Calculated properties

Compound  Space group  System  experiment  Method  Result
hexagonal SrSn5  P6/mmm  on the lattice of SrIn5  -  PBEsol  lowest optical-branch frequency at the BZ center (negative for an imaginary mode) 15.77 cm^-1
monoclinic In3GaAs3Sb  Pm  -  -  r²SCAN  lowest optical-branch frequency at the BZ center (negative for an imaginary mode) 36.12 cm^-1
tetragonal MgAg2GeS4  I-42m  -  -  PET-OMAD-S (machine-learned potential)  lowest optical-branch frequency at the BZ center (negative for an imaginary mode) 53.79 cm^-1
tetragonal AgCuCdGeSe4  I-4  -  -  PET-OMat-S (machine-learned potential)  lowest optical-branch frequency at the BZ center (negative for an imaginary mode) 36.30 cm^-1; average lattice thermal conductivity at room temperature 1.373 W/m-K; in-plane (⊥ c) lattice thermal conductivity at room temperature 1.463 W/m-K; κph ∥ c at room temperature 1.192 W/m-K; isotopically pure lattice thermal conductivity κ_pure at room temperature, averaged over x, y and z 1.380 W/m-K
orthorhombic LiGaSSe  I212121  -  -  r²SCAN  lowest optical-branch frequency at the BZ center (negative for an imaginary mode) 90.69 cm^-1
trigonal Cs4Sn3PbSb4  P3m1  -0.8% biaxial strain in the (10-10) plane  -  SevenNet-0 (machine-learned potential)  lowest optical-branch frequency at the BZ center (negative for an imaginary mode) 11.20 cm^-1
KAgO2  C2/m  -  -  PBEsol  lowest optical-branch frequency at the BZ center (negative for an imaginary mode) 100.0 cm^-1; average ε∞ 4.835; orientationally averaged refractive index in the long-wavelength limit 2.199
monoclinic BiSbTe3  P21/m  -  BiSbTe3 (R-3m): thermal conductivity = 1 W/(m K) (lattice part, p-type)  PBEsol  lowest optical-branch frequency at the BZ center (negative for an imaginary mode) 27.10 cm^-1; average lattice thermal conductivity at room temperature 0.963 W/m-K; isotopically pure lattice thermal conductivity κ_pure at room temperature, averaged over x, y and z 0.966 W/m-K
tetragonal Sc2GeMoO8  I-4  -  -  PET-MAD-S 1.6 (machine-learned potential)  lowest optical-branch frequency at the BZ center (negative for an imaginary mode) 119.6 cm^-1
rhombohedral Zr2Ti3Ir  R-3m  -  -  HSE06  lowest optical-branch frequency at the BZ center (negative for an imaginary mode) 104.8 cm^-1
orthorhombic Zr3B4  Immm  -  -  PET-OMAD-S (machine-learned potential)  lowest optical-branch frequency at the BZ center (negative for an imaginary mode) 175.3 cm^-1
monoclinic PbSi7  Cm  -  -  r²SCAN  lowest optical-branch frequency at the BZ center (negative for an imaginary mode) 55.89 cm^-1
PbCdBr2I2  C2/m  +2.25% shear strain between [010] and [001]  -  HSE06+D3  lowest optical-branch frequency at the BZ center (negative for an imaginary mode) 33.24 cm^-1
CaPd2Ga3  P6/mmm  -  -  HSE06  lowest optical-branch frequency at the BZ center (negative for an imaginary mode) 69.01 cm^-1
trigonal K2CuIrH6  P-3m1  +1% biaxial strain in the (0001) plane, other dimensions held  -  MACE-MPA-0+D3(BJ) (machine-learned potential)  lowest optical-branch frequency at the BZ center (negative for an imaginary mode) -66.23 cm^-1
tetragonal NiSn4  I4/mmm  -1.2% biaxial strain in the (001) plane  -  MACE-MPA-0 (machine-learned potential)  lowest optical-branch frequency at the BZ center (negative for an imaginary mode) 26.43 cm^-1
trigonal Ga2AlNAs2  P3m1  on the lattice of In2AlNAs2  -  PET-OMAD-S (machine-learned potential)  lowest optical-branch frequency at the BZ center (negative for an imaginary mode) 49.94 cm^-1
orthorhombic Au2In  Cmcm  -  -  HSE06  lowest optical-branch frequency at the BZ center (negative for an imaginary mode) -33.95 cm^-1
tetragonal Co2ZrGe2  I4/mmm  -0.8% biaxial strain in the (110) plane  -  PBEsol  lowest optical-branch frequency at the BZ center (negative for an imaginary mode) 148.1 cm^-1
Zr2MnFeRu4  I4/mmm  -  -  PET-OMat-S (machine-learned potential)  lowest optical-branch frequency at the BZ center (negative for an imaginary mode) 88.89 cm^-1
tetragonal Cs2TeF4Cl2  I4/mmm  -  -  PET-MAD-S 1.6 (machine-learned potential)  lowest optical-branch frequency at the BZ center (negative for an imaginary mode) -37.74 cm^-1
hexagonal Ti3W3Ge2Si  P-62m  -  -  r²SCAN  lowest optical-branch frequency at the BZ center (negative for an imaginary mode) 102.5 cm^-1
cubic Sc2ZnGa  Fm-3m  -  -  LDA  lowest optical-branch frequency at the BZ center (negative for an imaginary mode) 152.8 cm^-1
monoclinic SbSBr  C2/m  at 4 GPa  -  vdW-DF2  lowest optical-branch frequency at the BZ center (negative for an imaginary mode) 50.75 cm^-1
orthorhombic Pb2Ge3SeTe4  Imm2  -  -  PET-OMat-S (machine-learned potential)  lowest optical-branch frequency at the BZ center (negative for an imaginary mode) -81.42 cm^-1
Ca3Tl3SeS2Cl3  Cm  +2% uniaxial strain along [100]  -  r2SCAN+rVV10  lowest optical-branch frequency at the BZ center (negative for an imaginary mode) 41.70 cm^-1
tetragonal TaIrRhZn  I-4m2  +1.5% uniaxial strain along [001], other dimensions held  -  PET-OMat-S (machine-learned potential)  lowest optical-branch frequency at the BZ center (negative for an imaginary mode) 113.3 cm^-1
ZrTi2AgN  P4/mmm  -  -  PBEsol  lowest optical-branch frequency at the BZ center (negative for an imaginary mode) 120.2 cm^-1
trigonal Zr2Se  P-3m1  -  -  PBEsol  lowest optical-branch frequency at the BZ center (negative for an imaginary mode) 130.9 cm^-1
trigonal CV2  P-3m1  +2.4% uniaxial strain along [11-20]  -  GFN1-xTB (tight binding)  lowest optical-branch frequency at the BZ center (negative for an imaginary mode) 144.8 cm^-1
tetragonal Al5Y  P4/mmm  -  -  MACE-MPA-0 (machine-learned potential)  lowest optical-branch frequency at the BZ center (negative for an imaginary mode) 109.0 cm^-1
RbLi2SbBr6  R-3  -  -  PBEsol  lowest optical-branch frequency at the BZ center (negative for an imaginary mode) 39.64 cm^-1; average ε∞ 3.471; orientationally averaged refractive index in the long-wavelength limit 1.863; birefringence (ne − no) -0.272